ωB97M-V//r2SCAN+rVV10 run on hydroxylated m-HfO2(-111) with 2.3 terminal and 2.3 bridging OH groups per nm², reaction O-Hf(NEtMe)3* → O-Hf(NEtMe)(NMeCHMe)* + HNEtMe (hydrogen transfer between ligands; following O-H* + Hf(NEtMe)4 → O-Hf(NEtMe)3* + HNEtMe; the grafted Hf is bonded to two O of the surface), 1.31 nm² cell (remark: not checked against measurements) finished: E_rxn to fully separated products = 2.42 eV, reaction energy to infinitely separated products (best site among those sampled) = 2.29 eV, energy change of reaction up to the adsorbed products = 1.13 eV, desorption energy of the gaseous product = 1.29 eV